Computed values

PBEsol+DMFT run on V₂AlC MAX phase finished: max. long-lived d moment (PM state) = 0.154 μ_B, maximum instantaneous local moment of a d shell = 1.791 μ_B, m*/m_band = 1.215
r²SCAN+D3(BJ) run on TaZr₂S₅Se (P3m1) finished: N(E) within ~0.2 eV of EF = 0.331 states/eV per atom, VRH shear modulus G = 24.47 GPa, E_Hill = 62.02 GPa, C11 = 159.7 GPa, C12 = 58.50 GPa, C13 = 7.20 GPa
PET-OMat-S (machine-learned potential) run on Ti₂MoAl (P4/mmm) finished: ΔHf = -0.3 eV/atom
r²SCAN+rVV10 run on SnMoS2Se2 (P-6m2), on the lattice of TiMoS2Se2 finished: minimum optical phonon frequency ω_min at the Γ point (imaginary modes negative) = 32.81 cm⁻¹